## braunite Mn7SiO12
r2SCAN+U results
net moment: 1.45 μB per atom

## beta-KSiH3(001) surface (space group Pnma)
DFT-r2SCAN results
surface energy: 0.20 J/m²